Computed values

compound; symmetry; case; theory; 100 × F_cubic/F_harmonic at classical thermal displacements; percentage contribution of four-phonon processes to the scattering of heat-carrying phonons; tunnelling contribution as a percentage of thermal conductivity
CuMg2O3; #12; at 300 K; r2SCAN meta-GGA; 15; 10; 2
CoV2S6; #12; at 300 K; r²SCAN+rVV10; 15; 4; 1
La5Mo2O12; P1; at 300 K; r²SCAN+U; 17; 4; 10
π-GdBO3; #15; at 300 K; r2SCAN meta-GGA; 12; 4; 5
ZnFeAlO4; #74; at 600 K; r²SCAN+U; 20; 7; 7
PON; #24; at 600 K; r2SCAN meta-GGA; 16; 13; 2
BiTeO4; C2; at 300 K; r2SCAN meta-GGA; 13; 16; 43
CdS; #160; at 300 K; r²SCAN+rVV10; 24; 37; 1
HgCrO4; Cmcm; at 300 K; r2SCAN meta-GGA; 15; 27; 26
BaEu2PdO5; #127; at 300 K; r2SCAN meta-GGA; 17; 11; 19
tetragonal Nb5Ge3; -; at 300 K; r2SCAN meta-GGA; 12; 4; 2
ScOF; #14; at 600 K; r2SCAN meta-GGA; 22; 12; 23
Li2PO2N; #36; at 600 K; r2SCAN meta-GGA; 21; 11; 8
BaSrSiO4; P212121; at 300 K; r2SCAN meta-GGA; 15; 8; 20
pyrochlore Cd2Ta2O7; -; at 300 K; r2SCAN meta-GGA; 15; 28; 42
Ho2S3; #62; at 300 K; r2SCAN meta-GGA; 15; 6; 6